First-principles data

[r²SCAN+rVV10] Cs2U2ZrSe6 (C2/m): cell volume per atom = 34.1 Å³/atom
[r²SCAN+U] BaCo3V2O8(OH)2 (R-3m): pressure coefficient of the band gap dE_g/dP = -27.1 meV/GPa, calculated band-gap deformation potential dE_g/d ln V = 2.61 eV, fractional change in magnetic moment per fractional change in volume = 0.08, K = 96.0 GPa
[r²SCAN] TiNbCo (Cmcm) (remark: metallic, and in good metals electrons carry most of the heat): K/μ = 2.21, longitudinal sound velocity = 6.02 km s⁻¹, transverse elastic wave velocity v_t = 3.20 km s⁻¹, Debye sound velocity v_D = 3.57 km s⁻¹, T_Debye = 429 K, minimum lattice thermal conductivity = 1.1 W/m·K
[r²SCAN] SrFe2OS2 (Pmmn): mean Fe spin magnetic moment including the spin polarization it induces = 4 μ_B